Calculations on Rb2AgLuF6 [Fm-3m] with HSE06 yield an average volume per atom of 19.1 Å3/atom.

With r2SCAN, we obtain for As3GaIn2 [No. 12] (-2% isotropic strain within the (001) plane) an average volume per atom of 22.1 Å3/atom.

Calculations on CrO4Rb3 [No. 121] with r2SCAN yield an average volume per atom of 20.8 Å3/atom.

With HSE06, we obtain for FeMgSc2 [No. 123] (-2% isotropic strain within the (001) plane) an average volume per atom of 18.8 Å3/atom.

Calculations on Cd3FeIr4 [No. 123] with r2SCAN yield an average volume per atom of 15.7 Å3/atom.

Calculations on MnNi2Zr [No. 47] with SevenNet-l3i5 (machine-learned potential) (remark: not the ground state) yield an average volume per atom of 13.8 Å3/atom.

Calculations on C6Hf2V7 [No. 1] with r2SCAN yield an average volume per atom of 11.1 Å3/atom.

Calculations on CoNi4PdPt2Si4 [No. 38] (-0.5% isotropic strain within the (001) plane) with PET-OMat-S (machine-learned potential) yield an average volume per atom of 12.4 Å3/atom.